At the r²SCAN+rVV10 level, distrontium nitride [P3̄m1, #164] shows a states at the Fermi level per eV per atom of its element (Sr 4d) of 0.24 and a states at the Fermi level per eV per atom of its element (N 2p) of 0.11.
According to r2SCAN, Co₄Zr₃Sc [Pmmm, #47] has a shear modulus of 70.6 GPa, a Young's modulus of 179 GPa, a Poisson ratio of 0.27, a density of 7.05 g/cm³, a hydrostatic bulk modulus of 127 GPa and a universal anisotropy index of 0.02.
At the r²SCAN+rVV10 level, In4As3Te [I-42m] shows an elastic constant (C11) of 57.6 GPa, an elastic constant (C12) of 39.7 GPa, an elastic constant (C13) of 40.8 GPa, an elastic constant (C33) of 60.3 GPa, an elastic constant (C44) of 9.2 GPa and an elastic constant (C66) of 9.9 GPa.
According to r²SCAN+rVV10 shifted to the HSE06 gap, AlHg₂KSe₄ [I222, #23] has a refractive index at 589 nm (along a) of 2.95, a refractive index at 589 nm (along b) of 2.71 and a refractive index at 589 nm (along c) of 2.37.